Task: estimate the PET-OMat-S (machine-learned potential) result for WPt (P4/mmm) (uniaxial [110] strain of -1.5%).
Answer: volume 15.5 Å³ per atom